First-principles data

Compound	Space group	System	Theory	CBM depth below vacuum [eV]
Ca₂MoO₄	Pbca	(001) face, terminated by O over Ca, from the bulk band edges	r²SCAN+U	1.48